1. clean InN(10-10) surface, reaction NH3(g) → NH2* + H* (dissociative adsorption; NH2 goes to the In atom and H to the N atom) at two bonded surface atoms (bare In and bare N), 1.61 nm² slab cell: r2SCAN+rVV10 d(N-In) of the new bond, product 2.24 Å, d(H-N) of the new bond, product 1.02 Å